DFT results

- cleavage of the Ge–O bond by H2O2 (O–O bond retained) in water for the Ge(OH)3-OGeH3 cluster model of GeO2, 3 further explicit waters, etchant at 1 mol/L, associative path: ωB97M-V/C-PCM//B3LYP-D4 (remark: this method missed its lab check; in ωB97M-V/SMD it lies below a neighboring minimum, so is no barrier from that side) free energy of the third activated complex (H transfer) relative to the sum of the individual reactant free energies at 25 °C 47.1 kJ/mol